Computed values

Within r²SCAN, Ca₃Ga₄ [Immm, #71] is found to have an E_form of -0.55 eV atom⁻¹.
ZrTi₂PdO [Cmcm, #63] was studied in r²SCAN, where its E_form equals -1.41 eV atom⁻¹.